According to DFT-PBEsol, InGa$_{2}$N$_{3}$ (I-4m2) (remark: without LO-TO splitting) has a maximum zone-center phonon frequency (no LO-TO splitting) of 643 1/cm.
According to DFT-PBEsol, rhombohedral LaRbS2 (R-3m) (+1.6% [0001] uniaxial strain) has a lowest zone-centre optic mode frequency (negative when imaginary) of 65.74 1/cm, a mean electronic dielectric constant ε$_{∞}$ of 4.800, a static refractive index n(0) averaged over directions of 2.191 and a birefringence (n$_{e}$ − n$_{o}$) of -0.267.
According to DFT-PBE, CaZrPd$_{6}$B (P4mm) (remark: doubtful: it includes the strain energy of another functional's geometry) has an E$_{form}$ of -0.63 eV per atom.
At the DFT-PBE level, Au2GeO2 (C2/c) shows a directionally averaged hole effective mass (harmonic mean) of 0.433 m_e.
At the MEAM (force field) level, μ-Nb$_{6}$Fe$_{7}$ (R-3m) (+1% biaxial strain in the (0001) plane) shows an energy relative to the unstrained structure of 2.075 meV per atom and a mean in-plane normal stress in the tension-positive convention of 2.264 GPa.
According to DFT (LDA), a two-dimensional crystal of CoTiO$_{2}$Br$_{2}$ has a net magnetic moment μ of 0.50 μB/atom.
At the DFT-PBE level, InSn$_{5}$ (F222) (+1% biaxial strain in the (001) plane) shows a N(E) within ~0.2 eV of E$_{F}$ of 0.515 states/eV per atom, an energy relative to the unstrained structure of 1.320 meV per atom and a mean in-plane normal stress in the tension-positive convention of 0.718 GPa.
At the DFT (LDA) level, matlockite-type SrFCl (P4/nmm) (+3% uniaxial strain along [100], other dimensions held) shows an average electron effective mass of 0.56 m_e.